Computed values

r2SCAN shifted to the HSE06 gap with spin–orbit coupling gives RbBiBeS₃ (P2₁/m, no. 11) a refractive index at long wavelengths of 2.46, an electronic permittivity of 6.07, a refractive index at 589 nm of 2.82, a birefringence at long wavelengths of 0.322, a birefringence at 589 nm of 0.595 and an onset of direct absorption at 1 per μm of 2.26 eV.
r2SCAN+rVV10 shifted to the HSE06 gap predicts that RbNa2MnS4 (I-42m) has a refractive index at long wavelengths of 2.28, an electronic permittivity of 5.21, a refractive index at 589 nm of 2.89, a birefringence at long wavelengths of 0.039, a birefringence at 589 nm of 0.008 and an onset of direct absorption at 1 per μm of 2.01 eV.
r2SCAN shifted to the HSE06 gap gives KLuP2S6 (P-1) a refractive index at long wavelengths of 2.24, an electronic permittivity of 5.02, a refractive index at 589 nm of 2.33, a birefringence at long wavelengths of 0.213, a birefringence at 589 nm of 0.239 and a Abbe number of 18.
r2SCAN+rVV10 shifted to the HSE06 gap gives SrCl₂·2H₂O (C2/c, no. 15) a refractive index at long wavelengths of 1.66, an electronic permittivity of 2.77, a refractive index at 589 nm of 1.68, a birefringence at long wavelengths of 0.048, a birefringence at 589 nm of 0.050 and a Abbe number of 55. In the lab, it shows a refractive index of 1.594 (at 589 nm).
r2SCAN shifted to the HSE06 gap predicts that Ba₃(SeO₃)₂Br₂ (C2/c, no. 15) has a refractive index at long wavelengths of 1.79, an electronic permittivity of 3.22, a refractive index at 589 nm of 1.82, a birefringence at long wavelengths of 0.097, a birefringence at 589 nm of 0.104 and a Abbe number of 40.
r2SCAN+rVV10 shifted to the HSE06 gap predicts that TiNF (Pmmn, no. 59) has a refractive index at long wavelengths of 2.66, an electronic permittivity of 7.09, a refractive index at 589 nm of 2.85, a birefringence at long wavelengths of 0.917, a birefringence at 589 nm of 1.362 and an onset of direct absorption at 1 per μm of 1.71 eV.
r2SCAN shifted to the HSE06 gap with spin–orbit coupling gives CsRbCa₂Bi₂ (P4mm, no. 99) a refractive index at long wavelengths of 2.65, an electronic permittivity of 7.05, a refractive index at 589 nm of 3.41, a birefringence at long wavelengths of 0.025, a birefringence at 589 nm of 0.076 and an onset of direct absorption at 1 per μm of 1.41 eV.
r2SCAN+rVV10 shifted to the HSE06 gap predicts that AgVO₃·H₂O (Pnma, no. 62) has a refractive index at long wavelengths of 2.03, an electronic permittivity of 4.11, a refractive index at 589 nm of 2.11, a birefringence at long wavelengths of 0.147, a birefringence at 589 nm of 0.184 and a Abbe number of 15.
r2SCAN shifted to the HSE06 gap gives SrCa₂MgF₈ (P2/m, no. 10) a refractive index at long wavelengths of 1.46, an electronic permittivity of 2.12, a refractive index at 589 nm of 1.46, a birefringence at long wavelengths of 0.007, a birefringence at 589 nm of 0.007 and a Abbe number of 110.
r2SCAN+rVV10 shifted to the HSE06 gap gives KSbBr₄ (C2/c, no. 15) a refractive index at long wavelengths of 2.04, an electronic permittivity of 4.16, a refractive index at 589 nm of 2.16, a birefringence at long wavelengths of 0.042, a birefringence at 589 nm of 0.055 and a Abbe number of 11.
r2SCAN shifted to the HSE06 gap predicts that Tl₃Mg₂US₆ (C2/m, no. 12) has a refractive index at long wavelengths of 2.64, an electronic permittivity of 6.95, a refractive index at 589 nm of 2.86, a birefringence at long wavelengths of 0.149, a birefringence at 589 nm of 0.186 and an onset of direct absorption at 1 per μm of 2.74 eV.
r2SCAN+U shifted to the HSE06 gap gives CaNi2O4 (P2/c) a refractive index at long wavelengths of 2.31, an electronic permittivity of 5.32, a refractive index at 589 nm of 2.52, a birefringence at long wavelengths of 0.266, a birefringence at 589 nm of 0.353 and an onset of direct absorption at 1 per μm of 2.45 eV.
r2SCAN shifted to the HSE06 gap gives GaZrF5 (P21/c) a refractive index at long wavelengths of 1.75, an electronic permittivity of 3.06, a refractive index at 589 nm of 1.79, a birefringence at long wavelengths of 0.074, a birefringence at 589 nm of 0.095 and a Abbe number of 25.
r2SCAN+U+rVV10 shifted to the HSE06 gap predicts that Mn₅FeO₁₂ (C2/m, no. 12) has a refractive index at long wavelengths of 2.53, an electronic permittivity of 6.40, a refractive index at 589 nm of 2.71, a birefringence at long wavelengths of 0.532, a birefringence at 589 nm of 0.617 and a Abbe number of 11.
r2SCAN+rVV10 shifted to the HSE06 gap predicts that Ba₃SrTe₄ (Cmmm, no. 65) has a refractive index at long wavelengths of 2.33, an electronic permittivity of 5.44, a refractive index at 589 nm of 2.54, a birefringence at long wavelengths of 0.002, a birefringence at 589 nm of 0.003 and an onset of direct absorption at 1 per μm of 2.71 eV.
r2SCAN+rVV10 shifted to the HSE06 gap predicts that I₂Cl (C2, no. 5) has a refractive index at long wavelengths of 2.53, an electronic permittivity of 6.39, a refractive index at 589 nm of 3.00, a birefringence at long wavelengths of 1.049, a birefringence at 589 nm of 1.583 and an onset of direct absorption at 1 per μm of 2.43 eV.